* nickel perrhenate (P-3m1, No. 164), neutral Ni on the Re site, 33 atoms/cell: rVV10 theoretical gap between filled and empty levels 0.000 eV
* NiCuIn$_{3}$ (P3m1, No. 156), Zn-on-In substitution (next to 3 Cu, 6 In and 2 Ni), substituted fraction x = 1/18: HSE06 density of states within about 0.4 eV of the Fermi level 0.190 states/eV per atom
* La2CoPd3Ge4 (P4mm), Sr substituting for La (18-fold site), 1 in 8: HSE06 substitution energy 1.3 eV
* Pd4Ag3Te (I4/mmm), neutral Te vacancy, 32-atom cell, from the pure elements: r2SCAN+D3(BJ)-ATM defect formation energy 2.1 eV
* InGa3PAs3 (P1): r²SCAN energy of formation -0.4 eV/atom
* PdCuAsO (P4/nmm, No. 129), (100) facet, slab thickness = 7.8 Å: PBEsol density of states within about 0.2 eV of the Fermi level 0.568 states/eV per atom
* InAl4N2P3 (R3m), (11-20) surface, 7.3 Å film: r2SCAN+rVV10 surface energy 0.9 J/m2
* Tl$_{6}$Cd$_{2}$BiSb (Pm, No. 6): LDA theoretical band gap 0.0 eV